{"compound": "non-crystalline HfO2 carrying 6.7 OH per nm² of surface", "system": "surface Hf atom (bonded to 6 O, and to I of the adsorbate; 3.1 Å below the adsorbate-free surface's top heavy atom) beside intact adsorbed TiI4, 0.84 nm⁻² coverage", "method": "r2SCAN+rVV10", "remark": "one small patch, and a learned potential made the glass", "shortest Hf-O bond distance [Å]": 2.03, "longest Hf–O bond [Å]": 2.22, "r(Hf_surf–I_ads) [Å]": 3.31}